Computed values

reaction Ru(cyclo[CCHCHCHCH])(Cp)* → Ru(Cp)* + cyclo[CCHCHCHCH]* on Ru(10-15)
functional: harmonic transition-state theory on optB88-vdW//rev-vdW-DF2
remark: the same calculation in rev-vdW-DF2 missed its lab check on barriers
log₁₀ of the forward rate constant kf (s⁻¹) at 200 °C: 4.8
log₁₀ of the forward rate constant kf (s⁻¹) at 300 °C: 6.2
log₁₀ of the forward rate constant kf (s⁻¹) at 400 °C: 7.2
log10 of the reverse reaction rate per site in s⁻¹ at unit coverages and 300 °C: -1.1